Calculated properties

* orthorhombic ScIn₂N₃ in No. 71: r2SCAN+rVV10+SOC me* 0.16 m0
* PdCu3 in P63/mmc, neutral N interstitial, 24-atom cell, Pd-rich: LDA (remark: doubtful: it includes the strain energy of another functional's geometry) defect formation energy 0.6 eV